First-principles data

TiNb4Se2S2 (C2/m) by r2SCAN => shear modulus μ 60 GPa, Young's modulus 156 GPa
CuGaO2 (R-3m), temperature: 300, mass of: Ga, mass: 52.0 by Boltzmann equation in PET-MAD, on a structure that the potential relaxed and DFT didn't, with Ga's mass set to 52 => wave-like tunneling fraction of κ_L at 300 K from the Boltzmann transport equation with a machine learning potential and one element's atomic mass altered 0.58 %, 4ph share of the total scattering rate of heat-carrying phonons at 300 K (phonon BTE with an ML potential, mass substitution on one element) 12.5 %, Λ_50 at 300 K (phonon BTE, MLIP, mass of one element changed) 76.6 nm, a-axis lattice thermal conductivity at 300 K (BTE, machine-learned potential, atomic mass of one element modified) 20.75 W/(m·K), κ_ph,b (300 K, BTE with an ML potential, modified mass for one atomic species) 20.75 W/(m·K), phonon thermal conductivity in the c direction at 300 K from the Boltzmann transport equation using a machine-learned interatomic potential, with one element's mass altered 49.25 W/(m·K)
SrPdAu4 (P-6m2), (10-10) surface by r2SCAN => surface energy per unit area 0.98 J/m²
BaCr2O7 (C2/c) by r2SCAN+U => energy liberated by reaction with solid H2O 0.00 eV per molecule